Simulation summary

At the SevenNet-0 (machine-learned potential) level, barium iron tantalate [P4/mmm] shows an isotropic shear modulus μ (Hill approximation) of 82.15 GPa, a Hill Young's modulus E<sub>H</sub> of 206.0 GPa, a stiffness matrix element C11 of 285.0 GPa, a stiffness matrix element C12 of 96.61 GPa, a stiffness matrix element C13 of 89.90 GPa and a stiffness matrix element C33 of 172.6 GPa.

According to SevenNet-0 (machine-learned potential), W<sub>2</sub>Mo [P-3m1] has a V/N of 16.1 Å³/atom.

At the rev-vdW-DF2 level, the H<sub>i</sub><sup>0</sup> defect in TaMoSe<sub>2</sub>Te<sub>2</sub> [P3m1] (24-atom supercell) shows an average DOS within approximately ±0.4 eV of the Fermi level of 0.314 states/eV per atom.

At the DFT-PBEsol level, the (100) face of KCdSb [P4/nmm] (4.8 Å slab) shows an electron affinity of 2.38 eV.

At the DFT (LDA) level, the (100) face of MnP-type platinum monogermanide [Pnma] (11.5 Å slab) shows a work function φ of 5.06 eV.

According to DFT (LDA), Zn at the B position in BAl3P2As2 [P3m1, No. 156] (site fraction 1/4) (remark: doubtful: it includes the strain energy of another functional's geometry) has a substitution energy E<sub>sub</sub> of -0.87 eV.

According to MACE-MPA-0 (machine-learned potential), Ba4 O12 Sb1 Sc1 Ta2 [P4/mmm] has a formation enthalpy of -2.94 eV atom⁻¹.

According to PBE+D3(BJ), the (100) face of ordered Ga<sub>0.8</sub>Al<sub>0.2</sub>P [I-4m2] (3.9 Å slab) has an electron affinity of 3.75 eV.